aqueous cleavage of the B-O bond of B(OH)2-OSi(OH)3 (a cluster model of borosilicate glass) by HF with HCl, 3 extra explicit H2O, [preassociated etchant] = 1 M, associative alternative to the lowest-energy path found by ωB97M-V/C-PCM//B3LYP-D4 (remark: this method missed its lab check) -> Gibbs energy barrier at 25 °C (largest rise from the reactants or any minimum reached first) 47.2 kJ/mol
ZnMe2 adsorbed on bare β-Ga2O3(010), coverage 0.73 per nm², intact by r2SCAN+rVV10 (remark: the surface is metastable, as it has a lower form; at best metastable, as a reacted form is lower in r2SCAN+rVV10) -> shortest bond from adsorbate Zn to surface Ga 2.41 Å, shortest bond from adsorbate C to surface Ga 2.10 Å, shortest bond from adsorbate Zn to surface O 1.99 Å, largest change in Zn-C bond length on adsorption 0.253 Å, largest change in C-H bond length on adsorption 0.019 Å